Formula  Symmetry  System  Theory  Remark  Result
amorphous mixed oxide of indium, gallium and zinc in the atomic proportions 1:4:1  -  O atom (bonded to 2 Ga and 1 Zn; to 2 Ga and 2 Zn without the defect; 2.71 Å from the defect) at interstitial H (charge -1; as a hydroxyl; nearest metals Ga at 2.5 Å, Ga at 2.5 Å, Ga at 2.7 Å, Ga at 2.9 Å and Zn at 2.9 Å)  HSE06 on r2SCAN geometries  such values missed their lab check; a learned potential made the glass; metals trap two of the electrons, and in HSE06 such forms are almost never as stable as charge +1; includes a lasting rearrangement of the glass  ¹⁷O quadrupolar coupling constant C_Q 5.85 MHz
4H-CSi  P6_3mc  Ga–O defect pair (Ga_Si–O_C), 4H polytype, charge -1, on the C site with 4 Si at 1.89 Å and the Si site with 4 C at 1.89 to 1.90 Å, atom: C with 3 Si at 1.84 to 1.85 Å and 1 Ga at 1.98 Å, 2.0 Å from the defect  r2SCAN ΔSCF  such values missed their lab check  C 1s binding energy shift with respect to the corresponding site in the pristine bulk -0.92 eV; C 1s core-level binding energy shift relative to the average over C sites in the perfect crystal -0.89 eV; C 1s initial-state CLS vs. the equivalent site in defect-free bulk -0.77 eV; screening contribution to the C 1s binding-energy shift with respect to the corresponding site in the pristine crystal -0.15 eV
slab model of the orthorhombic Pca21 ZrO2 (011) surface (free-standing, 8 cation layers)  -  c as polar axis, positive polar surface decorated with F⁻ and negative one with H⁺, areal density 1 per 38 Å² each  HSE06 on r2SCAN+rVV10 geometries  not checked against measurements; the bare film is only metastable  reaction energy relative to the bare film per pair of charges added to the surfaces, with uptake of HF (negative if favorable) -3.059 eV
CO adsorbed on Si-terminated PtSi(011) (b < a < c) precovered with 12.7 Pt nm⁻²  -  supercell area of 1.58 nm²  RPBE//rev-vdW-DF2  the same calculation in rev-vdW-DF2 missed its lab check on clean surfaces; the surface itself rearranges; the layer rearranges into a lower form than its reference; an adsorbed state may be short-lived; the layer has a lower arrangement that the search missed; the layer is metastable  energy of adsorption (negative = exothermic) -1.48 eV; ΔE_ads relative to the clean surface (positive = weaker adsorption) -1.13 eV
amorphous gallium zinc oxide with an atomic Ga:Zn ratio of 1:5  -  Zn atom (bonded to 4 O at 1.90 to 2.03 Å) (the higher in coupling of 2 such), defect-free quenched configuration #4  LAK on r2SCAN geometries  such values missed their lab check; a learned potential made the glass  ⁶⁷Zn quadrupole coupling constant (C_Q) 18.2 MHz
free-standing pentagonal PdSe2 ML with As on one Se site  -  -  dielectric-dependent range-separated hybrid r2SCAN  -  thermodynamically stable charge state with the Fermi level at mid-gap 0.00 e; most positive stable charge state 1 e; most negative stable charge state -1 e
amorphous mixed oxide of indium, gallium and zinc in the atomic proportions 3:1:1  -  O atom (bonded to 3 In and 1 Ga; 3.77 Å from the defect) at interstitial H (charge -1; as a hydroxyl; nearest metals Ga at 2.4 Å, In at 2.5 Å, In at 2.6 Å, Ga at 2.9 Å and In at 3.1 Å)  r2SCAN  not checked against measurements; a learned potential made the glass; it may ionize in a larger cell; metals trap two of the electrons, and in HSE06 such forms are almost never as stable as charge +1; includes a lasting rearrangement of the glass; without the cell's charged background, about 0.2 eV higher per unit of positive charge; with the core hole its sign may differ  initial-state O 1s binding energy relative to the average for oxygen in the defect-free film 0.21 eV; initial-state contribution to the O 1s binding energy shift, referenced to the same atom with no defect present -0.04 eV
alpha-quartz SiO2  P3221  interstitial B, net spin 1 μB at charge 0 and 0 μB at charge -1, in a metastable form at charge -1  HISS  one charge is never the lowest (negative U)  ΔQ (0/-1) 7.29 amu^½ Å; largest single-atom relaxation between charge states 0 and -1 0.78 Å